Calculated properties

- monoclinic hafnium oxide, Zr–Si complex (Zr_Hf–Si_Hf), charge -1, spin 1/2, about C1 symmetry, nucleus: O with 3 Hf at 2.07 to 2.13 Å, 2.75 Å from the atom with the most spin: r2SCAN on HSE06 geometries (remark: in a test radical the isotropic part was over 25% off the all-electron value) ¹⁷O isotropic hyperfine coupling constant -49.7 MHz, ¹⁷O anisotropic HFCC A_aniso (A∥ = A_iso + 2A_aniso) -4.83 MHz